With r²SCAN on HSE06 geometries, we obtain for the In vacancy adjacent to N substituting for P (V_In–N_P) in zinc blende InP (F-43m) (charge -2, spin 1/2, about Cs symmetry, nucleus: In with 4 P at 2.55 to 2.58 Å, 2.56 Å from the atom with the most spin, mean of 2 alike) (remark: the isotropic part lacks core polarization; in a test radical the isotropic part was over 25% off the all-electron value) an A_iso(¹¹⁵In) of -77.9 MHz and an axial component of the ¹¹⁵In hyperfine tensor, (A∥ − a_iso)/2 of -1.80 MHz.
Calculations on Te substituting for O (Te_O) in bixbyite In₂O₃ (charge +1, spin 1/2, about C1 symmetry, nucleus: In with 6 O at 2.16 to 2.21 Å, 5.2 Å from the atom with the most spin) with DD-PBE0 on HSE06 geometries (remark: this charge is never the stable one; the isotropic part lacks core polarization) yield an A_iso(¹¹⁵In) of 46.5 MHz and an axial component of the ¹¹⁵In hyperfine tensor, (A∥ − a_iso)/2 of 1.53 MHz.